DFT results

At the MACE-MPA-0 (machine-learned potential) level, Ga2InBaGe (C2) (remark: doubtful: it relaxed to a cell whose proportions differ from the given one's by over 8%; without LO-TO splitting) shows a highest-frequency Γ mode without LO–TO splitting of 174 cm^-1. According to SevenNet-0 (machine-learned potential), GaNiFe2 inverse Heusler alloy (remark: without LO-TO splitting) has a highest-frequency Γ mode without LO–TO splitting of 208 cm^-1. At the GGA-PBEsol level, Tl2BeGeTe4 (I-42m) (remark: without LO-TO splitting) shows a highest-frequency Γ mode without LO–TO splitting of 411 cm^-1. At the PET-OMat-S (machine-learned potential) level, CoCuInBi (Pmc21) (remark: without LO-TO splitting) shows a highest-frequency Γ mode without LO–TO splitting of 201 cm^-1. According to PET-OMat-S (machine-learned potential), CdLiCsTe2 (I-4m2) (remark: without LO-TO splitting) has a highest-frequency Γ mode without LO–TO splitting of 258 cm^-1. At the PET-OMat-S (machine-learned potential) level, Ca6PdBi2 (P-62m) (remark: without LO-TO splitting) shows a highest-frequency Γ mode without LO–TO splitting of 209 cm^-1. According to GGA-PBEsol, Ru5Zr4Sc (P4/mmm) (remark: without LO-TO splitting) has a highest-frequency Γ mode without LO–TO splitting of 309 cm^-1. At the LDA level, Fe2Al (P-3m1) (remark: without LO-TO splitting) shows a highest-frequency Γ mode without LO–TO splitting of 353 cm^-1. According to EAM (force field), Cu3Co2Ti3 (P-62m) (remark: without LO-TO splitting) has a highest-frequency Γ mode without LO–TO splitting of 322 cm^-1. At the PET-OMat-S (machine-learned potential) level, FeTaTi2 (P4/mmm) (remark: without LO-TO splitting) shows a highest-frequency Γ mode without LO–TO splitting of 298 cm^-1. At the PET-OMAD-S+D3(BJ) (machine-learned potential) level, YInI6 (C2) (remark: without LO-TO splitting) shows a highest-frequency Γ mode without LO–TO splitting of 187 cm^-1. At the GGA-PBEsol level, PdMoHf2 (P4/mmm) (remark: without LO-TO splitting) shows a highest-frequency Γ mode without LO–TO splitting of 204 cm^-1. At the GGA-PBEsol level, InSc4GeC2 (P-6m2) (remark: without LO-TO splitting) shows a highest-frequency Γ mode without LO–TO splitting of 556 cm^-1. At the SevenNet-0 (machine-learned potential) level, SnPb4S2Se3 (R-3m) (remark: without LO-TO splitting) shows a highest-frequency Γ mode without LO–TO splitting of 197 cm^-1. According to SevenNet-0 (machine-learned potential), CrLiCs2Br6 (P-3m1) (remark: without LO-TO splitting) has a highest-frequency Γ mode without LO–TO splitting of 280 cm^-1. According to GGA-PBEsol, ordered Cd0.8Hg0.2S (Imm2) (remark: without LO-TO splitting) has a highest-frequency Γ mode without LO–TO splitting of 292 cm^-1. At the GGA-PBEsol level, MgGeN2 (I-42d) (remark: without LO-TO splitting) shows a highest-frequency Γ mode without LO–TO splitting of 737 cm^-1. At the PET-OMat-S (machine-learned potential) level, Sc4YMg (P4/mmm) (remark: without LO-TO splitting) shows a highest-frequency Γ mode without LO–TO splitting of 230 cm^-1. At the PET-OMat-S (machine-learned potential) level, Al2GaNiPd2Hf3 (Amm2) (remark: without LO-TO splitting) shows a highest-frequency Γ mode without LO–TO splitting of 293 cm^-1. According to MACE-MPA-0 (machine-learned potential), AgCu5 (Amm2) (remark: without LO-TO splitting) has a highest-frequency Γ mode without LO–TO splitting of 218 cm^-1. According to PET-OMat-S (machine-learned potential), ordered Mg0.2Zn0.8Se0.8Te0.2 (Imm2) (remark: without LO-TO splitting) has a highest-frequency Γ mode without LO–TO splitting of 312 cm^-1. At the MACE-MPA-0 (machine-learned potential) level, Sc4Te4Se (C2/m) (remark: without LO-TO splitting) shows a highest-frequency Γ mode without LO–TO splitting of 209 cm^-1. At the GGA-PBEsol level, Ga2AlPAs2 (Imm2) (remark: without LO-TO splitting) shows a highest-frequency Γ mode without LO–TO splitting of 417 cm^-1. According to PET-OMat-S (machine-learned potential), V3W3Ge2 (R32) (remark: without LO-TO splitting) has a highest-frequency Γ mode without LO–TO splitting of 301 cm^-1.